First-principles data

- Cs2TaBr6 (cesium tantalum bromide) [P-3m1, #164], (0001) facet, slab thickness = 6.3 Å: DFT-HSE06 (remark: doubtful: it includes the strain energy of another functional's geometry) surface energy γ 0.0 J m-2
- Sr-In-Al compound Sr6InAl [I4/mmm, #139], (100) facet, slab thickness = 14.3 Å: DFT-HSE06 (remark: doubtful: it includes the strain energy of another functional's geometry) surface energy γ 0.4 J m-2
- LiLaGe2 (lithium lanthanum germanide) [Pnma, #62], (001) facet, slab thickness = 21.5 Å: DFT-PBEsol surface energy γ 1.1 J m-2
- Co-Ni compound Co3Ni [Pm-3m, #221], (111) facet, slab thickness = 8.0 Å: DFT-PBEsol surface energy γ 2.5 J m-2